{"compound": "a-InGaO (In:Ga = 1:1)", "system": "36 In atoms, quenched, defect-free, sample ID 5", "method": "r2SCAN", "remark": "not checked against measurements; a learned potential made the glass", "In 1s XPS binding energy shift from the all-In average (initial-state approximation, mean of the 20 sites coordinated to 5 O) [eV]": 0.09, "In 1s XPS binding energy shift from the all-In average (initial-state approximation, mean of the 15 sites coordinated to 6 O) [eV]": -0.16}